* IGZO (space group P2/m), F_{i}–F_{i} pair, Ga and Zn ordered in rows, charge 0, on the O site with 2 Ga at 1.89 to 1.90 Å and 2 Zn at 1.99 to 2.34 Å, atom: F with 2 Ga at 1.92 to 1.94 Å, 1 Zn at 2.30 Å, 1 F at 2.42 Å and 4 O at 2.43 to 2.47 Å, part of the defect: r²SCAN ΔSCF (remark: such values missed their lab check, which had only other elements) F 1s core-level binding energy shift relative to substitutional F on the O site in charge state +1 -1.23 eV, F 1s BE shift due to initial-state effects, relative to the F-on-O defect at q = +1 -1.65 eV, final-state component of the F 1s CLS (vs. F_O with q = +1) 0.42 eV
* α-cristobalite SiO2(101) with 4.9 single silanols per nm², etch step (*O)3Si(CH3) + H(g) → (*O)3Si(CH2•) + H2(g) (H• taking H), 1.63 nm² cell: transition-state theory on HSE06-D3(BJ)//r²SCAN+rVV10 (remark: this method missed its lab check on barriers; semilocal DFT tends to lower or remove radicals' barriers) log10 reaction rate (s⁻¹ per free site, from gas, 1 Torr, 25 °C) 0.3, log10 reaction rate (s⁻¹ per free site, from gas, 1 Torr, 250 °C) 2.5, log10 reaction rate (s⁻¹ per free site, from gas, 1 Torr, 600 °C) 3.7